1. rhombohedral YScAsSe (R3m), neutral Sc vacancy defect (v(Sc)), 28-atom cell, from the pure elements: PET-OMAD-S (machine-learned potential) formation enthalpy 3.2 eV
2. monoclinic Y₄GaTeSe₂ (P2/m), neutral Y vacancy defect (v(Y)) (next to 1 Ga, 3 Se and 2 Te), 32-atom cell: vdW-DF3-opt2 density of electronic states g(E) within roughly 0.4 eV on either side of the Fermi level 0.394 states/eV per atom
3. PtNi2Cu3 (P3m1): EAM (force field) average volume per atom 12 Å3/atom
4. rhombohedral La₆Ir₂CoAu (R3), Pd at the Au position (Pd(Au)), 1 in 4: r2SCAN meta-GGA lattice constant a 7.218 Å, c-axis length 19.98 Å, mean dopant-site bond length (CN = 7) 3.034 Å, volume change per atom -0.713 %
5. orthorhombic C₂N₂H₅Cl (Cmc2₁), 2D sheet, 3 layers: rSCAN (remark: doubtful) E_vac − E_CBM 3.9 eV
6. orthorhombic Hf₂VSi₂Ge (Cmmm): PBEsol+DMFT largest long-lived d-shell local moment in the paramagnetic state 0.547 Bohr magnetons, maximum short-time (τ = 0) d-shell moment 1.901 Bohr magnetons, quasiparticle mass enhancement 1.253
7. HfNbN2 (Pbcm): HSE06 hybrid DFT density of electronic states g(E) within roughly 0.4 eV on either side of the Fermi level 0.231 states/eV per atom
8. orthorhombic Ca₆Pt₅Ag (Cmmm), (010) surface plane, 14.6 Å film: HSE06 hybrid DFT density of electronic states g(E) within roughly 0.2 eV on either side of the Fermi level 0.161 states/eV per atom
9. monoclinic ordered MgSn₀.₅Si₀.₅N₂ (P2₁), As at the N position (As(N)) (site 4 of 4), 1 in 16: HSE06 hybrid DFT substitution energy E_sub 2.3 eV
10. tetragonal TiPt₆Sn (P4/mmm), neutral antisite Pt on the Sn sublattice (Pt(Sn)), 32-atom cell: r2SCAN meta-GGA average outward movement of the atoms coordinating the defect site -0.010 Å, greatest distance moved by any host atom 0.025 Å
11. Ti3Mn8Al (P3m1), Hf substituting for Ti (next to 3 Al, 12 Mn and 1 Ti), 1 in 9: HSE06 hybrid DFT (remark: doubtful: the cells may differ in a second way, such as a distortion that only some of them made, so their differences needn't come from the stated change) density of electronic states g(E) within roughly 0.4 eV on either side of the Fermi level 0.577 states/eV per atom
12. orthorhombic Ga₂GeO₅ (Pnnm), P at the O position (P(O)) (site 2 of 4), 1 in 20: HSE06 hybrid DFT lattice constant a 8.867 Å, b 8.098 Å, c-axis length 5.758 Å, mean dopant-site bond length (CN = 3) 2.373 Å, volume change per atom 4.623 %